With RPBE//rev-vdW-DF2, we obtain for cyclo[C(CC)CCHCCHCH] adsorbed on Ru(10-11) (remark: the same calculation in rev-vdW-DF2 missed its lab check) a formation energy referenced to gas-phase CH$_4$ and H$_2$ of 10.94 eV.